According to PBEsol, Zn5S2Te3 [R3m, No. 160] (-2.25% [1-100] uniaxial strain, lateral dimensions fixed) (remark: doubtful: the gap is so narrow that the bands may be inverted) has a me* of 0.11 m_e.
At the r2SCAN level, LiPt [P-6m2] shows a D(E) averaged from about 0.2 eV below to about 0.2 eV above EF of 0.292 states/eV per atom and an average Fermi velocity of 9.167 10⁵ m/s.